Simulation summary

Task: estimate the r2SCAN+rVV10 result for the reaction Si-O-H* + InMe3 → Si-O-InMe2* + CH4 (next cycle's ligand exchange; following O-H* + SiCl4 → O-SiCl3* + HCl and then O-SiCl3* + H2O → O-SiCl2(OH)* + HCl and then O-SiCl2(OH)* + H2O → O-SiCl(OH)2* + HCl and then O-SiCl(OH)2* + H2O → O-Si(OH)3* + HCl; the grafted Si is bonded to one O of the surface) on α-cristobalite SiO2(101) with 4.9 single silanols per nm² (1.63 nm² cell).
Answer: vacuum-aligned highest occupied eigenvalue of the initial slab -7.95 eV, slab LUMO energy relative to vacuum before the reaction step -1.39 eV and Δμ_⊥ per cell (TS minus unreacted surface, positive toward vacuum) -0.02 e Å